Calculated properties

| formula | symmetry | functional | remark | net spin moment [Bohr magnetons per atom] |
|---|---|---|---|---|
| Cd₂BeTe₃ | Cmc2₁ | r²SCAN+rVV10 | - | 0.00 |
| KCuHfS3 | Cmcm | r2SCAN | - | 0.00 |
| Bi₇OsSb₂₄S₄₈ | P1 | r²SCAN+rVV10 | the magnetic order is undecided | 0.01 |
| KAu₂Bi₄ | P4₂/mnm | r²SCAN+rVV10 | - | 0.00 |
| AgAuZn₂ | Fm3̄m | r2SCAN | - | 0.00 |
| Ti3Pd4 | Cmcm | r2SCAN | the magnetic order is undecided | 0.00 |
| Rh₄Cu | R3̄m | r2SCAN | - | 0.00 |
| B1 indium arsenide | - | r2SCAN | - | 0.00 |
| SrNb₂O₄ | Pbcm | r2SCAN | - | 0.00 |
| Zr2MnIr3 | R-3m | r2SCAN | - | 0.00 |
| TiZn₄ | R3̄m | r2SCAN | - | 0.00 |
| strontium gallate (SrGa₂O₄) | Ama2 | HSE06 | - | 0.00 |